DFT results

[r2SCAN meta-GGA] Al2InGaTe3Se [Immm]: average distance d_avg from Al to the 6 nearest atoms = 2.937 Å
[DFT (PBEsol)] AlIn2Ga3Sb6 [C222]: average distance d_avg from Al to the 6 nearest atoms = 2.903 Å
[DFT (PBEsol)] Ca4Li5Al3 [P2/m, monoclinic]: average distance d_avg from Al to the 6 nearest atoms = 2.911 Å, average distance d_avg from Li to the 6 nearest atoms = 2.908 Å
[DFT (PBE)] Ga2ScAlO6 [Cm]: average distance d_avg from Al to the 6 nearest atoms = 1.983 Å, average distance d_avg from Sc to the 6 nearest atoms = 2.109 Å
[r2SCAN meta-GGA] Al3InPAs2Sb [Amm2, orthorhombic]: average distance d_avg from Al to the 6 nearest atoms = 2.700 Å
[DFT (PBE)] ordered Sc0.5Al0.5N [C2/m, monoclinic]: average distance d_avg from Al to the 6 nearest atoms = 2.125 Å